Computed values

We ran RPBE//r2SCAN+rVV10 on the etch step (*Si)3Si• + CF4(g) → (*Si)3SiF + CF3(g) (the dangling bond taking F from CF4) on Si(111), with one H on each top Si atom (1.15 nm² cell) (remark: r2SCAN+rVV10 missed its lab check on barriers; semilocal DFT tends to lower or remove radicals' barriers) and found that its E_act (adsorbed reactants → TS) is 1.09 eV, its E(TS) − E(separated reactants) is 1.17 eV, its reverse barrier from the adsorbed products is 1.35 eV and its overall Ea (max. rise from any state to a later one, incl. desorption) is 1.17 eV.
When the reaction O-AlMe(OiPr)* + O3 → O-Al(OiPr)(OOOMe)* (oxidant's insertion; following O-H* + AlMe2(OiPr) → O-AlMe(OiPr)* + CH4; the grafted Al is bonded to one O and one OH of the surface) on low-cristobalite SiO2(101) with 4.9 single silanol groups per square nanometre (1.63 nm² surface cell) is calculated with r2SCAN+rVV10 (remark: not checked against measurements; a barrierless path may exist; a lower path may exist; one determinant describes ozone poorly), the barrier height referenced to the adsorbed state is 0.07 eV, the apparent activation energy (TS relative to the separated reactants) is -0.25 eV, the reverse activation barrier Ea(rev) is 3.25 eV and the effective energy barrier (largest climb from any state to any later state on the path) is 0.07 eV.
When the reaction FC6H4NH2 → C6H5FN* + H* (by N-H scission, opening one of the surface's Si-N bonds) on amorphous Si3N4 with 4.3 NH2 and 4.3 NH per nm² (1.16 nm² cell) is calculated with optB88-vdW//r2SCAN+rVV10 (remark: r2SCAN+rVV10 missed its lab check on barriers; a lower path may exist; its edge-sharing tetrahedra may be unusually reactive; one patch of a glass that a learned potential made; the adsorbed and transition states count from slightly different forms of the surface; the slab has a lower form), the surface reaction barrier starting from the adsorbed state is 1.59 eV.
We ran rev-vdW-DF2//r2SCAN+rVV10 on the reaction Si2H6(g) → SiH3* + SiH3* (dissociative adsorption; SiH3 goes to the Si atom and SiH3 to the Ge atom) at the two atoms of one dimer (bare Si and bare Ge) on strained Si0.5Ge0.5(001)-(2×1):H, lattice-matched in plane to Si (−2.0%), with the reaction site excluded from the H coverage (2.36 nm² surface cell) (remark: r2SCAN+rVV10 missed its lab check on barriers; one random arrangement of the alloy) and found that its barrier height referenced to the adsorbed state is 0.80 eV, its apparent activation energy (TS relative to the separated reactants) is 0.29 eV, its reverse activation barrier Ea(rev) is 2.33 eV and its effective energy barrier (largest climb from any state to any later state on the path) is 0.80 eV.
We ran optB88-vdW//r2SCAN+rVV10 on the reaction O-H* + PH2(tBu) → O-PH2* + isobutane (PH2(tBu) = (tert-butyl)phosphine) on non-crystalline Al2O3 with 7.2 surface OH groups per square nanometer (1.11 nm² supercell) (remark: r2SCAN+rVV10 missed its lab check on barriers; one patch of a glass that a learned potential made; other bonds change too; the slab has a lower form) and found that its surface reaction barrier starting from the adsorbed state is 2.83 eV and its apparent barrier (transition state vs. separated reactants) is 1.81 eV.